{"formula": "hexagonal lanthanum sesquioxide", "sg": "No. 164", "case": "substitutional zirconium impurity at the lanthanum site (Zr_{La}), charge 0, spin 1/2, about Cs symmetry, nucleus: La with 7 O at 2.37 to 2.78 Å, 3.53 Å from the atom with the most spin, mean of 2 alike", "xc": "HSE06", "remark": "hardly checked against measurements for such a metal; this charge is never the stable one; the isotropic part lacks core polarization", "isotropic ¹³⁹La hyperfine coupling a [MHz]": -10.2, "axial ¹³⁹La hyperfine coupling b (A∥ = a + 2b) [MHz]": 0.92}